Calculated properties

CuIn4AlTe8 (P-42m) by GW (G0W0@PBEsol) → theoretical VBM–CBM gap 0.82 eV
Ca4Ni4Pb (C2/m) by optB88-vdW → theoretical VBM–CBM gap 0.00 eV
AsAu$_{2}$Cs$_{4}$P (Amm2, #38), uniaxial [100] strain of -2.4% by r²SCAN → theoretical VBM–CBM gap 1.00 eV
PdFeO$_{2}$ (palladium iron oxide) (R$\bar{3}$m, #166), fixed PdCoO$_{2}$ cell by AM05 → theoretical VBM–CBM gap 0.00 eV
TiRuAs (P-62m) by r²SCAN → theoretical VBM–CBM gap 0.00 eV
C12H14Cl2P2O8 (P-1) by mBJ → theoretical VBM–CBM gap 3.75 eV
Mn$_{3}$FePdNi$_{3}$ intermetallic (P4mm, #99) by PBEsol+DMFT → theoretical VBM–CBM gap 0.00 eV
ZnIn$_{2}$Se$_{4}$ (zinc indium selenide) (R3m, #160) by r²SCAN0 → theoretical VBM–CBM gap 1.57 eV [measured: ZnIn2Se4 (phase not stated): band gap = 1.82 eV (single crystal, photoelectric measurements)]
VS (vanadium sulfide) (I4$_{1}$md, #109), fixed NbS cell by HSE → theoretical VBM–CBM gap 0.00 eV
ScTi3N4 (P63/mmc), on the lattice of YTi3N4 by HSE → theoretical VBM–CBM gap 0.00 eV
SrTaCl$_{7}$ (strontium tantalum chloride) (P2$_{1}$/m, #11) by r²SCAN0 → theoretical VBM–CBM gap 4.39 eV
K$_{2}$ZnCdAs$_{2}$ (potassium zinc cadmium arsenide) (P$\bar{4}$m2, #115) by r²SCAN → theoretical VBM–CBM gap 0.50 eV
Pb$_{3}$MgSnSe$_{5}$ (lead magnesium tin selenide) (R$\bar{3}$m, #166), R$\bar{3}$m site ordering, fraction of unlike pairs = 33% by HSE → theoretical VBM–CBM gap 0.46 eV
HfOI2 (R3m) by DFT-LDA → theoretical VBM–CBM gap 0.93 eV
Y$_{2}$CoNi$_{3}$Si$_{4}$ (yttrium cobalt nickel silicide) (P$\bar{4}$m2, #115), (100) biaxial strain, ε = +0.5% by GGA-PBEsol → theoretical VBM–CBM gap 0.00 eV
Ge4SeTe3 (Pmc21), -1.5% biaxial strain in the (001) plane by GW (G0W0@r²SCAN) → theoretical VBM–CBM gap 0.20 eV